FePtNi$_3$ (I4mm, #107) (biaxially strained by +2% in the (001) plane, cell otherwise fixed) was studied in PBE, where its mean distance to the nearest neighbour equals 2.561 Å, its shortest distance from Fe to its first shell of neighbours equals 2.536 Å and its longest distance from Fe to its first shell of neighbours equals 2.671 Å. PbCdSeTe (R3m, #160) ((0001)-plane biaxial strain: -1.5%) was studied in HSE06, where its theoretical band gap equals 0.40 eV.